Simulation summary

At the vdW-DF2 level, XeF2 on unpassivated, bare Ni(111) (coverage 1.20 per nm², reacted: split into Xe (unbound) and 2 × F (on Ni), 2 Xe-F bonds opened) shows a shortest bond from adsorbate F to surface Ni of 2.08 Å.